Calculated properties

When the etch step (*Si)(*SiH)2SiH + HBr(g) → (*SiH)2SiHBr + *SiH (HBr breaking the Si-Si back bond) on H-Si(110) surface with each top Si atom singly terminated (A_cell = 1.25 nm²) is calculated with transition-state theory on HSE06-D3(BJ)//r2SCAN+rVV10 with a CCSD(T) cluster correction (remark: r2SCAN+rVV10 missed its lab check on barriers), the log10 of the rate of crossing the barrier in s⁻¹ (from the gas at 1 Torr, per free site, 25 °C) is -34.3, the log10 of the rate of crossing the barrier in s⁻¹ (from the gas at 1 Torr, per free site, 250 °C) is -18.3, the log10 of the rate of crossing the barrier in s⁻¹ (from the gas at 1 Torr, per free site, 600 °C) is -9.6, the log10 of the rate constant of crossing the barrier in s⁻¹ (from the adsorbed state, 25 °C) is -27.3 and the log10 of the rate constant of crossing the barrier in s⁻¹ (from the adsorbed state, 250 °C) is -10.4.
When the etch step (*O)3SiCl + H2O(g) → (*O)2SiCl(OH) + *OH (H2O breaking the Si-O back bond) on OH-terminated SiO₂(101) (α-cristobalite, single silanols, 4.9 OH nm⁻²) (A_cell = 1.63 nm²) is calculated with transition-state theory on r2SCAN+rVV10 (remark: this method missed its lab check on barriers; a higher saddle may lie on the way), the log10 of the rate of crossing the barrier in s⁻¹ (from the gas at 1 Torr, per free site, 25 °C) is -15.0, the log10 of the rate of crossing the barrier in s⁻¹ (from the gas at 1 Torr, per free site, 250 °C) is -7.8, the log10 of the rate of crossing the barrier in s⁻¹ (from the gas at 1 Torr, per free site, 600 °C) is -3.7, the log10 of the rate constant of crossing the barrier in s⁻¹ (from the adsorbed state, 25 °C) is -15.0, the log10 of the rate constant of crossing the barrier in s⁻¹ (from the adsorbed state, 250 °C) is -3.4 and the log10 of the rate constant of crossing the barrier in s⁻¹ (from the adsorbed state, 600 °C) is 2.7.